First-principles data

Ti3Nb2Ru5 (No. 123), (101) surface, 9.0 Å slab | GGA-PBEsol | surface energy 3.00 J/m²
YAuO (P4/nmm), (100) surface, 9.5 Å film | GGA-PBEsol | ionization potential 3.72 eV
LiZrPdIn (F-43m), Hg substituting for In, 1 in 8 | HSE (remark: doubtful: it includes the strain energy of another functional's geometry) | substitution energy 1.20 eV
GaAl2N2As (No. 156), mercury at the aluminum position (site 3 of 4), 1 of 16 replaced | HSE | density of states within about 0.4 eV of the Fermi level 0.053 states/eV per atom